Computed values

[LAK on r²SCAN geometries] Ge-site-doped SiGe (F-43m) with 7.3×10²⁰ Be atoms per cm³ (3.12% of that sublattice), ordered alloy, neutral dopants in a periodic supercell, undoped r2SCAN lattice parameters, without SOC (remark: not checked against measurements): free holes per dopant = 2
[HSE06 on r²SCAN geometries] Te-site-doped CdTe (F-43m) with 9.0×10²⁰ Sb atoms per cm³ (6.25% of that sublattice), periodically repeated neutral impurity, at the pure host's r2SCAN+rVV10 lattice constants, SOC not included (remark: not checked against measurements): free holes per dopant = 1, calculated band gap Eg of the undoped host = 1.541 eV